At the PBEsol level, As3 Ga2 In2 Sb1(11-20) surface [R3m] (10.6 Å thick film) shows an ionisation energy of 4.80 eV.